Computed values

Rh (space group #225), (111) cleavage through a layer of substitutional Pb on Rh sites, Pb coverage 4.0 atoms nm⁻² or 1 per 4 primitive 1×1 cells, no net cell charge, cleavage through a 2.19 Å interlayer gap, Pb on the relaxed free surface after separation by r2SCAN (remark: r2SCAN probably overstates the clean faces' magnetism) → work function (of the face with Pb) 4.33 eV
C/Pt(111) at 0.25 ML coverage by PBEsol (remark: the added element's arrangement is assumed) → work function 5.75 eV